DFT results

The (100) surface plane of tetragonal Cd2SeTe in P4/nmm, no. 129 (8.3 Å film) was studied in LDA (remark: doubtful: it includes the strain energy of another functional's geometry), where its surface energy per unit area equals 0.23 J/m². The (100) surface of AgGaS2 in Pmn21 (7.8 Å film) was studied in vdW-DF3-opt1 (remark: doubtful: it includes the strain energy of another functional's geometry), where its surface energy per unit area equals 0.37 J/m².